compound	system	method	remark	result
reaction Ru(cymene)(chd)* → Ru(cymene)* + chd* on Ru(10-15) precovered with 5.9 CO per nm²	1.69 nm² cell, chd: 1,3-cyclohexadiene, cymene: p-cymene	rev-vdW-DF2	this method missed its lab check on clean surfaces' barriers; an adsorbate's ring lies on the surface, and has nearly left its metal	energy barrier for the surface reaction from the adsorbed initial state 0.50 eV
formation of CH3* and OH* from CH3OH* on iridium (211) precovered with CO at an areal density of 9.1 × 10¹⁴ cm⁻²	periodic surface cell of 1.09 square nanometres	rev-vdW-DF2	this method missed its lab check on clean surfaces' barriers; only an estimate, as no saddle converged	energy barrier for the surface reaction from the adsorbed initial state 1.77 eV; reverse reaction barrier with respect to separately adsorbed products 1.34 eV; apparent activation barrier, referenced to the gas-phase reactant 1.14 eV; ΔEa,app (covered − clean), with gas-phase reference states 0.59 eV